DFT results

An In atom (bonded to 6 O; 2.50 Å from the defect) at interstitial H (charge +1; as a hydroxyl; nearest metals Zn at 2.4 Å, In at 2.5 Å, Zn at 2.5 Å, Ga at 2.6 Å and Zn at 2.7 Å) in non-crystalline In–Ga–Zn oxide with [In]:[Ga]:[Zn] = 3:2:1 was studied in r²SCAN (remark: not checked against measurements; a learned potential made the glass; without the cell's charged background, about 0.2 eV higher per unit of positive charge; with the core hole its sign may differ), where its initial-state contribution to the In 1s binding energy shift from the average over In atoms in the defect-free film equals -0.18 eV and its initial-state ΔBE(In 1s) vs. the same atom without the defect equals 0.27 eV.

An In atom (neighbours O at 2.09, 2.11, 2.13, 2.19 and 2.19 Å; nearest metal Zn at 3.38 Å; 2.41 Å from the defect) at an O vacancy (charge +2; the missing O was bonded to 4 In; nearest metals In at 2.2 Å, In at 2.4 Å, In at 2.6 Å, Ga at 2.7 Å and In at 2.8 Å) in non-crystalline In–Ga–Zn oxide with [In]:[Ga]:[Zn] = 2:3:1 was studied in r²SCAN (remark: not checked against measurements; a learned potential made the glass; without the cell's charged background, about 0.2 eV higher per unit of positive charge; with the core hole its sign may differ), where its initial-state contribution to the In 1s binding energy shift from the average over In atoms in the defect-free film equals 0.48 eV and its initial-state ΔBE(In 1s) vs. the same atom without the defect equals 0.47 eV.

An In atom (bonded to 5 O; 3.64 Å from the defect) at an O vacancy holding two H (charge +2; as one H on metal and a hydroxyl; the missing O was bonded to 3 Ga; nearest metals Ga at 1.8 Å, Ga at 2.3 Å, Ga at 2.7 Å, Ga at 3.0 Å and Ga at 3.0 Å) in a-InGaO (In:Ga = 1:2) was studied in r²SCAN (remark: not checked against measurements; a learned potential made the glass; without the cell's charged background, about 0.2 eV higher per unit of positive charge; with the core hole its sign may differ), where its initial-state contribution to the In 1s binding energy shift from the average over In atoms in the defect-free film equals 0.35 eV and its initial-state ΔBE(In 1s) vs. the same atom without the defect equals 0.10 eV.

Within r²SCAN, an In atom (bonded to 5 O; 2.82 Å from the defect) at an O vacancy (charge 0; the missing O was bonded to 3 In and 1 Ga; nearest metals Ga at 1.5 Å, In at 2.2 Å, In at 2.2 Å, In at 2.8 Å and In at 3.6 Å) in non-crystalline In–Ga–Zn oxide with [In]:[Ga]:[Zn] = 10:1:1 (remark: not checked against measurements; a learned potential made the glass; the structure isn't a minimum in HSE06; includes a lasting rearrangement of the glass; with the core hole its sign may differ) is found to have an initial-state contribution to the In 1s binding energy shift from the average over In atoms in the defect-free film of 0.53 eV and an initial-state ΔBE(In 1s) vs. the same atom without the defect of -0.29 eV.

An In atom (bonded to 5 O; 3.79 Å from the defect) at an O vacancy (charge 0; the missing O was bonded to 3 In; nearest metals In at 1.6 Å, In at 1.8 Å, In at 2.3 Å, Ga at 3.6 Å and In at 3.8 Å) in a-InGaO (In:Ga = 3:1) was studied in r²SCAN (remark: not checked against measurements; a learned potential made the glass; with the core hole its sign may differ), where its initial-state contribution to the In 1s binding energy shift from the average over In atoms in the defect-free film equals -0.21 eV and its initial-state ΔBE(In 1s) vs. the same atom without the defect equals 0.17 eV.

Within r²SCAN, an In atom (bonded to 5 O; to 6 O without the defect; 2.45 Å from the defect) at an O vacancy (charge +2; the missing O was bonded to 2 In and 2 Zn; nearest metals Zn at 2.3 Å, Zn at 2.4 Å, In at 2.5 Å, In at 2.6 Å and Zn at 2.9 Å) in amorphous In-Zn oxide (In:Zn = 1:3) (remark: not checked against measurements; a learned potential made the glass; without the cell's charged background, about 0.2 eV higher per unit of positive charge; with the core hole its sign may differ) is found to have an initial-state contribution to the In 1s binding energy shift from the average over In atoms in the defect-free film of 0.27 eV and an initial-state ΔBE(In 1s) vs. the same atom without the defect of 0.56 eV.

Within r²SCAN, an In atom (bonded to 5 O; to 6 O without the defect; 2.16 Å from the defect) at an O vacancy with one H 3.5 Å away (charge -1; as H on metal; the missing O was bonded to 3 In and 1 Zn; the metals nearest to the vacant site are In at 1.9 Å, In at 2.2 Å, In at 2.2 Å, In at 2.4 Å and Zn at 2.9 Å) in non-crystalline In–Ga–Zn oxide with [In]:[Ga]:[Zn] = 4:2:3 (remark: not checked against measurements; a learned potential made the glass; it may ionize in a larger cell; metals trap two of the electrons, and in HSE06 such forms are almost never as stable as charge +1; without the cell's charged background, about 0.2 eV higher per unit of positive charge; with the core hole its sign may differ) is found to have an initial-state contribution to the In 1s binding energy shift from the average over In atoms in the defect-free film of 0.33 eV and an initial-state ΔBE(In 1s) vs. the same atom without the defect of 0.64 eV.

Within r²SCAN, an In atom (bonded to 5 O; to 6 O without the defect; 2.04 Å from the defect) at an O vacancy (charge +2; the missing O was bonded to 3 In; nearest metals In at 2.0 Å, In at 2.0 Å, In at 2.2 Å, In at 3.4 Å and In at 3.4 Å) in a-InZnO (In:Zn = 2:1) (remark: not checked against measurements; a learned potential made the glass; without the cell's charged background, about 0.2 eV higher per unit of positive charge; with the core hole its sign may differ) is found to have an initial-state contribution to the In 1s binding energy shift from the average over In atoms in the defect-free film of 0.00 eV and an initial-state ΔBE(In 1s) vs. the same atom without the defect of 0.17 eV.

An In atom (bonded to 6 O; 3.80 Å from the defect) at an O vacancy (charge 0; the missing O was bonded to 4 In; nearest metals In at 1.8 Å, In at 2.0 Å, In at 2.4 Å, In at 2.7 Å and In at 3.6 Å) in amorphous In-Ga-Zn oxide (In:Ga:Zn = 4:1:1) was studied in r²SCAN (remark: not checked against measurements; a learned potential made the glass; it may ionize in a larger cell; with the core hole its sign may differ), where its initial-state contribution to the In 1s binding energy shift from the average over In atoms in the defect-free film equals -0.42 eV and its initial-state ΔBE(In 1s) vs. the same atom without the defect equals 0.16 eV.

Within r²SCAN, an In atom (bonded to 6 O; 3.56 Å from the defect) at interstitial H (charge +1; as a hydroxyl; nearest metals Ga at 2.6 Å, In at 2.7 Å, In at 2.7 Å, Ga at 3.0 Å and Zn at 3.4 Å) in InGaZnO₄ (amorphous) (remark: not checked against measurements; a learned potential made the glass; includes a lasting rearrangement of the glass; without the cell's charged background, about 0.2 eV higher per unit of positive charge; with the core hole its sign may differ) is found to have an initial-state contribution to the In 1s binding energy shift from the average over In atoms in the defect-free film of -0.56 eV and an initial-state ΔBE(In 1s) vs. the same atom without the defect of -0.17 eV.

Within r²SCAN, an In atom (bonded to 6 O; 2.61 Å from the defect) at two interstitial H from a split H2 (charge 0; as one H on metal and a hydroxyl; the metals nearest to either H are In at 1.7 Å, Zn at 2.5 Å, Ga at 2.6 Å, In at 2.6 Å and Ga at 3.0 Å) in non-crystalline In–Ga–Zn oxide with [In]:[Ga]:[Zn] = 2:1:1 (remark: not checked against measurements; a learned potential made the glass; the structure isn't a minimum in HSE06; with the core hole its sign may differ) is found to have an initial-state contribution to the In 1s binding energy shift from the average over In atoms in the defect-free film of 0.06 eV and an initial-state ΔBE(In 1s) vs. the same atom without the defect of 0.24 eV.

An In atom (bonded to 5 O; 3.53 Å from the defect) at an O vacancy holding two H (charge 0; as two H on metals; the missing O was bonded to 4 In; nearest metals In at 2.0 Å, In at 2.2 Å, In at 2.3 Å, In at 2.4 Å and In at 3.3 Å) in In₂O₃ (amorphous) was studied in r²SCAN (remark: not checked against measurements; a learned potential made the glass; with the core hole its sign may differ), where its initial-state contribution to the In 1s binding energy shift from the average over In atoms in the defect-free film equals -0.03 eV and its initial-state ΔBE(In 1s) vs. the same atom without the defect equals 0.03 eV.